Simulation summary

compound; symmetry; system; theory; remark; result
zinc-blende indium(III) phosphide; -; H_{i}-N_{P} pair, charge 0, C3v symmetry, local vibrational mode: the 2nd highest of 4, a bend or wag of H across its bond to N, 2-fold degenerate; r2SCAN; -; "isotope shift of the harmonic wavenumber (D in place of the defect's H) -237.8 cm-1; harmonic H/D wavenumber ratio (D in place of the defect's H) 1.372; isotope shift of the harmonic wavenumber (¹⁵N in place of ¹⁴N at the defect's N) -1.2 cm-1"
RuCl2(ads) on RuAl(110) with Al/Ru termination; -; -; rev-vdW-DF2; this method missed its lab check; formation energy (against Ru(s), HCl(g) and H2(g)) -1.30 eV
the reaction MoCp(CO)2(NO)* → Mo(cyclo[CCHCHCHCH])(CO)2(NO)* + H* on Mo(111); -; -; rev-vdW-DF2; "this method missed its lab check; an adsorbate's ring lies on the surface, and has nearly left its metal; the barrier may be too low, as DFT didn't follow the whole path; it probably has a faster way to split"; activation barrier from the adsorbed reactant 1.01 eV
gas-phase adduct of Ni(CO)3 with N2H4 preceding oxidative addition to form Ni(NH2)2(CO)3; -; singlet state; PBE0-D3(BJ)//ωB97X-D3(BJ); not checked against measurements; enthalpy at 298 K relative to the separated reactants -62.8 kJ/mol
hexagonal zirconium diboride; P6/mmm; Ir impurity, element-rich limits at μi = μi(pure element) or where a vacancy formation energy reaches zero, other compounds neglected; RPBE on r2SCAN geometries; "the same calculation in r2SCAN missed its lab check; may not be converged with the cell's size; this route is in doubt"; "equilibrium activation energy of diffusion by Zr vacancies, from its most stable site (Zr-rich) 11.27 eV; equilibrium activation energy of diffusion by Zr vacancies, from its most stable site (B-rich) 6.01 eV"
bare AlN(10-10); -; "surface N atom (bonded to 3 Al, and to Hf of the adsorbate; level with the adsorbate-free surface's top heavy atom) beside intact adsorbed Hf(NMe2)4, coverage 0.59 per nm²"; r2SCAN+rVV10; partly dissociated, with a bond stretched by over 18%; "shortest bond length N-Al 1.86 Å; longest bond length N-Al 1.89 Å; bond length N-Hf (to the adsorbate) 2.24 Å"
uncovered (111) face of aluminum; -; "surface Al atom (bonded to 9 Al, and to Hf of the adsorbate; 0.1 Å above the adsorbate-free surface's top heavy atom; one of 2 alike) beside intact adsorbed Hf(NEtMe)4, surface concentration Γ = 0.69 nm⁻²"; r2SCAN ΔSCF on r2SCAN+rVV10 geometries; its lab check passed, but had no case like this; "core-level Al 2p3/2 binding energy (from the Fermi level, calibrated to one measured line) 72.46 eV; core-level Al 2p3/2 binding-energy shift (relative to the substrate's own line) -0.19 eV; initial-state part of the Al 2p3/2 shift (relative to the substrate's own line) -0.14 eV; final-state (screening) part of the Al 2p3/2 shift (relative to the substrate's own line) -0.05 eV"
3C-gallium(III) phosphide; -; Si_{Ga}-Si_{Ga} pair, charge 0, Cs symmetry, local vibrational mode: the 2nd highest of 6; r2SCAN; the structure may be metastable in r2SCAN; isotope shift of the harmonic wavenumber (³⁰Si in place of ²⁸Si at both of the defect's Si) -9.1 cm-1
clean TiN(100); -; "C atom (bonded to 3 H and Si; one of 2 alike) of intact adsorbed SiMe2Cl2, surface concentration Γ = 0.86 nm⁻²"; r2SCAN+rVV10; "partly dissociated, with a bond stretched by over 18%; at best metastable, as a reacted form is lower"; "bond length C-H 1.09 Å; bond length C-Si 1.88 Å; height above the adsorbate-free surface's top heavy atom 2.8 Å"
initially bare hexagonal La2O3(0001), after replacing 0.8 O per nm² by 2 Br each; -; reaction O(surface) + 2 HBr(g) → 2 Br(surface) + H2O(g), 1.20 nm² cell; rev-vdW-DF2//r2SCAN+rVV10; not checked against measurements; mean reaction energy (from zero up to this coverage) -2.42 eV
solid La(C5HMe4)3 (C5HMe4 has SMILES Cc1c(C)c(C)[cH-]c1C); -; molecular solid in R-3, primitive cell of 2 formula units, assumed to pack like the corresponding cerium compound; rev-vdW-DF2; "this method missed its lab check on differences between like compounds; melting and decomposition are ignored; this method overstates metal-organics' vapor pressures, on average over tenfold; this functional's sublimation energies depend on the pseudopotentials"; "log10 of the vapor pressure in Pa (25 °C) -8.8; log10 of the vapor pressure in Pa (200 °C) 0.8; log10 of the vapor pressure in Pa (250 °C) 2.3; log10 of the vapor pressure in Pa (300 °C) 3.6; sublimation temperature at a vapor pressure of 1 Torr 516 K"
product complex of the gas-phase abstraction Rh(Me-amd)(CO)2 + F → Rh(CH3NC(CH3)NCH2)(CO)2 + HF; -; "doublet; Me-amd: N,N'-dimethylacetamidinate"; PBE0-D3(BJ)//ωB97X-D3(BJ); not checked against measurements; enthalpy at 298 K relative to the separated reactants -257.1 kJ/mol
hydroxylated α-Al2O3(0001), with 15.3 bridging OH per nm², then modified (added HF: 0.7 per nm²); -; recoil ejection of F from the surface, kick along the outward normal to the F atom, which has 2 F-Al bonds to the surface and lies 3.22 Å below the highest atom, 1.37 nm² cell at 0 K, one trajectory after a recoil of 9.583 eV; r2SCAN molecular dynamics; -; "kinetic energy of the F along the normal (at 5.55 fs) 8.68 eV; kinetic energy of the F along the normal (at 11.52 fs) 7.26 eV; kinetic energy of the F along the normal (at 16.9 fs) 6.31 eV; kinetic energy of the F along the normal (at 23.86 fs) 5.41 eV; kinetic energy of the F along the normal (at 30.07 fs) 4.81 eV; kinetic energy of the F along the normal (at 37.98 fs) 4.28 eV"
hexagonal silicon carbide; P63mc; germanium replacing silicon at the carbon-core 90° Shockley partial basal dislocation, 4H polytype, Burgers vector 1/3⟨1-100⟩, line along ⟨11-20⟩, glide plane (0001), core structure: glide set, with the single-period reconstruction, one defect per 12.3 Å of line; r2SCAN; this method missed its lab check in Si; binding energy to the dislocation (positive if they attract, charge 0) 0.26 eV
Al(CH3)2 on Al/Co-terminated CoAl(110) with 6.6 preadsorbed Cl atoms/nm²; -; 0.91 nm² of surface per periodic cell; r2SCAN+rVV10//rev-vdW-DF2; "the same calculation in rev-vdW-DF2 missed its lab check on clean surfaces; an adsorbed state may be short-lived; the slab's lower magnetic state isn't used; it binds differently on the clean surface"; change in adsorption energy from the clean surface (positive if weaker) 0.04 eV
gas-phase dissociative electron attachment e⁻ + Mg(EtCp)F → MgF + EtCp⁻; -; -; B2GP-PLYP-D3(BJ)//ωB97X-D3(BJ); not checked against measurements; thermochemical threshold energy at 0 K 1.73 eV
In on the P sublattice near the interface of an In0.5Ga0.5As film pseudomorphic to InP(001); -; 5.2 Å into the InP from interface 1, site bonded to 4 In; HSE06; one site in one model; "net spin moment (charge state -2) 0.00 μB; length of the In atom's shortest bond, to In (charge state -2) 2.642 Å; intrinsic atomic orbital (IAO) charge of the In atom (charge state -2) -0.44 e"
β-phase Si3N4(0001) at coverages of 6.0 NH2 nm⁻² and 6.0 NH nm⁻²; -; reaction N-H* + Ti(OMe)4 → N-Ti(OMe)3* + MeOH (first ligand exchange), calculated in a cell of 1.50 square nanometers; transition-state theory on r2SCAN+rVV10; "this method missed its lab check on barriers; the products lie above the transition state"; "log10 of the rate constant of crossing the barrier in s⁻¹ (from the adsorbed state, 100 °C) 5.4; log10 of the rate constant of crossing the barrier in s⁻¹ (from the adsorbed state, 200 °C) 7.1; log10 of the rate constant of crossing the barrier in s⁻¹ (from the adsorbed state, 300 °C) 8.2; log10 of the rate constant of crossing the barrier in s⁻¹ (from the adsorbed state, 400 °C) 8.9"
a Ga dangling bond (backed by two Sb and one O) near the interface of Al2O3 on Ga-terminated GaSb(001); -; 0.2 Å into the GaSb from interface 1, the upper cation-terminated (001) face of GaSb against Al2O3, total charge 0, reaction: Ga• + HF → Ga-F + H; r2SCAN+rVV10; "one path at one site in one model; the released atom ends up bonded, not free; an end point may not be fully relaxed; the path dips below its end; the products have a lower arrangement; not checked against measurements"; energy of the final state relative to the neutral dangling bond alone and HF in the gas -0.55 eV
C dangling bond (backed by three Si) with added OH near the interface of Al2O3 on 4H-SiC(0001); -; in the 4H-SiC, 1.0 Å away from interface 2 with Al2O3, C face (000-1); TASK; "one site in one model; shallow levels aren't counted; a lower structure may be missing; includes a wider rearrangement of the stack; involves a charge that breaks a bond of the interface's own; the carrier is trapped on other atoms nearby; its depth differs with its charge"; "stable charge with the Fermi level at the VBM of 4H-SiC 0.00 e; stable charge with the Fermi level at the CBM of 4H-SiC -2 e"
TMS-functionalized α-cristobalite SiO2(101) with 2.4 O-TMS and 2.4 OH per nm²; -; Sn atom (bonded to 4 Cl, and to O of the surface) of intact adsorbed SnCl4, surface concentration Γ = 0.61 nm⁻²; r2SCAN+rVV10; one of several forms of this termination; "shortest bond length Sn-Cl 2.31 Å; longest bond length Sn-Cl 2.34 Å; bond length Sn-O (to the surface) 2.40 Å; height above the adsorbate-free surface's top heavy atom -1.2 Å"
rutile germanium oxide; -; Br_{i} migration, path: the lowest for long-range travel, charge -1; r2SCAN; "a rival form or path lies close; not checked against measurements"; "lowest principal value of the saddle's elastic dipole less the ground state's orientation average (positive if it expands the crystal) -13.5 eV; middle principal value of the saddle's elastic dipole less the ground state's orientation average (positive if it expands the crystal) 2.9 eV; highest principal value of the saddle's elastic dipole less the ground state's orientation average (positive if it expands the crystal) 6.3 eV"
a-Ga-Zn-O (cation ratio Ga:Zn = 1:2); -; "Zn atom (with a share of the trapped electrons; neighbours O at 1.90, 2.10 and 2.15 Å; nearest metal Zn at 2.37 Å; 1.97 Å from the defect) at an O vacancy holding one H (charge -1; as H on metal; the missing O was bonded to 4 Zn; nearest metals Zn at 1.8 Å, Zn at 1.8 Å, Zn at 2.0 Å, Zn at 2.2 Å and Ga at 3.1 Å)"; r2SCAN; "such values missed their lab check; a learned potential made the glass; it may ionize in a larger cell; metals trap two of the electrons, and in HSE06 such forms are almost never as stable as charge +1"; "quadrupole coupling C_Q of ⁶⁷Zn -30.6 MHz; field-gradient asymmetry η 0.33"
amorphous WO3 network; -; reaction W-O + H2S → W-SH + H-O of one molecule with one W-O bond, one scissile bond of 1.94 Å selected for a low-lying transition state, with 5 O around the target W and 2 W around the leaving O, whose other bond is at 105° to it; r2SCAN+rVV10; "a learned potential made the glass; its cells are open ones, with large voids"; "computed gap of the cell at Γ (before the molecule comes) 2.66 eV; computed gap of the cell at Γ (with the molecule beside it, before it reacts) 2.38 eV"
tetragonal Ta4N5; I4/m; one C atom captured by the Ta monovacancy, 1-fold N-coordinated C, matrix N moved away from the lattice positions; r2SCAN; "not checked against measurements; a site further from the vacancy may bind it more"; "binding energy of interstitial C to the vacancy (positive if they attract, without zero-point energy) -0.05 eV; binding energy of interstitial C to the vacancy (positive if they attract, with zero-point energy) -0.06 eV"
gaseous RhCp(thf); -; name: (cyclopentadienyl)(tetrahydrofuran)rhodium; G0W0@ωB97X-D3(BJ)//ωB97X-D3(BJ); not checked against measurements; "binding energy of occupied level 25 (counted from the highest, with levels of like energy grouped) 24.3 eV; binding energy of occupied level 26 (counted from the highest, with levels of like energy grouped) 25.2 eV; binding energy of occupied level 27 (counted from the highest, with levels of like energy grouped) 26.1 eV; binding energy of occupied level 28 (counted from the highest, with levels of like energy grouped) 32.6 eV"
monoclinic HfO2; P21/c; interstitial B, in the growth that favours it most, with chemical potentials relative to the elements of -0.17 eV for B; r2SCAN with HSE06 band edges; "a lower state may be missing; not checked against measurements"; formation energy with Fermi level at valence band top (charge -3) 18.80 eV
fluorinated MgO(111), with 13.1 F per nm²; -; reaction Mg(CH3)2* → Mg vacancy + Mg(CH3)2(g) at a top Mg atom (originally bonded to 3 O and 3 F), simulation cell with a 1.22 nm² cross-section parallel to the surface; HSE06-D3(BJ)//r2SCAN+rVV10; not checked against measurements; desorption energy of the etch product 5.11 eV
a-In–Ga–Zn–O with cation ratio In:Ga:Zn = 1:1:2; -; O atom (bonded to 1 In, 1 Ga and 1 Zn at 1.82 to 2.06 Å), pristine structure from quench run 7; r2SCAN with semicore states; "such values missed their lab check; a learned potential made the glass"; quadrupole coupling C_Q of ¹⁷O 4.99 MHz
a-Ga-Zn-O (cation ratio Ga:Zn = 2:1); -; Zn atom (bonded to 4 O at 1.93 to 2.11 Å), pristine structure from quench run 8; r2SCAN with semicore states; "such values missed their lab check; a learned potential made the glass"; quadrupole coupling C_Q of ⁶⁷Zn 20.3 MHz
cubic iridium; Fm-3m; unsupported 3.95-nm-thick nanosheet with (110) faces, made, 29-layer slab; PBEsol on rescaled r2SCAN geometries; a lower magnetic state may have been missed; density of states at the Fermi level 0.978 states/(eV atom)
indium-doped GaSb (F-43m) with a dopant concentration of 5.5×10²⁰ atoms/cm³ (3.12% of the gallium replaced); -; non-SOC calculation, ordered array of charge-neutral dopants, undoped r2SCAN+rVV10 cell parameters; TASK on r2SCAN geometries; not checked against measurements; number of free carriers per dopant in the host's bands 0.00